First-principles data

Within HSE06 on r2SCAN+rVV10 geometries, t-Hf₀.₅Zr₀.₅O₂:Ba (P42/nmc) with 9.38% Ba on the cation sublattice and 4.69% charge-compensating V_O on the O sublattice (zero external stress, random alloy modelled by one Zr₁₅Hf₁₄Ba₃O₆₁ SQS) (remark: not checked against measurements; the tetragonal cell is distorted, and is tetragonal only on average) is found to have a computed band gap (counting any defect levels) of 5.49 eV. the gas-phase dissociative ionization e⁻ + LaOBr → LaO + Br⁺ + 2 e⁻ was studied in ωB97M-V//ωB97X-D3(BJ) (remark: not checked against measurements), where its thermochemical threshold energy at 0 K equals 16.03 eV. the intermediate in the aqueous cleavage of the Si-H bond of SiHF2-H by HF (3 further explicit waters, etchant at 1 mol/L, associative path; at this point: adduct) was studied in ωB97M-V/SMD//B3LYP-D4, where its Si-H Wiberg bond order (bond to the leaving group) equals 0.86, its intrinsic atomic orbital charge on the central Si equals 1.49 e and its intrinsic atomic orbital charge on the leaving H equals -0.24 e. Within rev-vdW-DF2, CH₂C(O)CHC(CH₂)O(ads) on Co(0001) is found to have a shortest bond from adsorbate C to surface Co of 2.00 Å, a shortest bond from adsorbate O to surface Co of 2.02 Å, a longest C-C bond length within the adsorbate of 1.46 Å and a C-O bond length within the adsorbate of 1.35 Å. Within HSE, Ir in an interstitial position (Irᵢ) in monoclinic HfO₂ in P2₁/c, no. 14 (minimum-energy configuration at every charge state) (remark: the supercell may bias an open shell's anisotropy; not checked against measurements) is found to have a transition level above the valence band top at a hydrostatic volume change of -1.5% (+2/+1) of 2.334 eV, a transition level above the valence band top at a hydrostatic volume change of +1.5% (+2/+1) of 2.292 eV, a transition level above the valence band top at -2% biaxial strain in the (001) plane (+2/+1) of 2.530 eV, a transition level above the valence band top at +2% biaxial strain in the (001) plane (+2/+1) of 2.166 eV, a transition level above the valence band top at -1% strain under uniaxial stress along [100] (+2/+1) of 2.418 eV and a transition level above the valence band top at +1% strain under uniaxial stress along [100] (+2/+1) of 2.190 eV. Si3N4 in P63/m (β-Si3N4-type structure, in compression along [2-1-10], other stresses relaxed) was studied in RPBE (remark: not checked against measurements; the structure may change to another form before the highest stress; the functionals may not fail in the same way; the crystal gives way abruptly), where its ideal compressive strength (first peak of the true stress) equals 49.5 GPa and its engineering compressive strain at the peak stress equals 26 %. Hf incorporated on the C sublattice (Hf_C) in β-CSi was studied in r²SCAN, where its Bader charge of the Hf atom (defect charge +4) equals 1.57 e, its Bader charge of the Hf atom (defect charge +3) equals 1.45 e, its Bader charge of the Hf atom (defect charge +2) equals 1.40 e, its Bader charge of the Hf atom (defect charge +1) equals 1.20 e and its Bader charge of the Hf atom (defect charge 0) equals 1.02 e. charge-compensated Al/Ti co-doped polar orthorhombic Hf₀.₅Zr₀.₅O₂ (Pca2_1) with Al on 12.5% and Ti on 6.25% of cation sites and vacancies on 3.12% of O sites (zero external stress, random alloy modelled by one Hf₁₃Zr₁₃Al₄Ti₂O₆₂ SQS) was studied in r²SCAN (remark: not checked against measurements; the polar phase is strongly distorted; a more distorted form of the stress-free polar phase is lower; uncertain, as one strain is very soft), where its Hill bulk modulus equals 129 GPa and its Hill shear modulus equals 68 GPa. Within r²SCAN, substitutional W on the Ni sublattice at an anti-phase boundary on (110) in cubic AlNi in Pm3̄m, no. 221 (shift vector 1/2[11̄1], laterally offset from the ideal fault structure) is found to have a Bader charge of W (on the site nearest the fault plane) of -2.61 e, a distance from W to its nearest atom (on the site nearest the fault plane) of 2.544 Å, a Bader charge of W (far from the fault) of -3.33 e, a distance from W to its nearest atom (far from the fault) of 2.55 Å and a relaxation volume (far from the fault) of 8.8 Å³. Within PBEsol ΔSCF on r2SCAN+rVV10 geometries, a Cl atom (bonded to Hf, and to 2 Ru of the surface) of intact adsorbed HfCl4 on (2×2)-O_hcp/Ru(0001) at θ_O = 0.25 (areal coverage of 0.99 per square nanometer) (remark: not checked against measurements) is found to have a core-level Cl 2p3/2 binding-energy shift (relative to Cl bonded to Hf in gaseous HfCl4, after adding the adsorbate-free surface's work function) of -2.00 eV. Within ωB97M-V//ωB97X-D3(BJ), gaseous SnFBr (name: bromofluorotin) is found to have a ground-state spin multiplicity of 1. Within HSE06 on r2SCAN+rVV10 geometries, Ca:HfO₂ in the antipolar Pbca phase, 9.38 cation% Ca, with compensating V_O on 4.69% of O sites (zero external stress, random alloy modelled by one Hf₂₉Ca₃O₆₁ SQS) (remark: not checked against measurements; the polar phase is strongly distorted; a more distorted form of the stress-free polar phase is lower) is found to have a highest filled level relative to the polar Pca21 phase's (aligned at the anions) of -0.08 eV and a lowest empty level relative to the polar Pca21 phase's (aligned at the anions) of 0.05 eV.